DFT results

crystal	symmetry	case	method	effective mass of electrons [mₑ]
ordered Ge$_{0.25}$Si$_{0.75}$O$_{2}$	C2/m, no. 12	biaxially strained by -3% in the (100) plane	PBE	0.46